Calculated properties

orthorhombic Mg6Zr3Sc5 (Amm2) was studied in SOGGA11 (remark: doubtful: the cell and its end members may not have kept one structure), where its Mg3Zr4–Mg3Sc4 mixing energy (I4/mmm endmembers as reference) equals -14.30 meV atom⁻¹.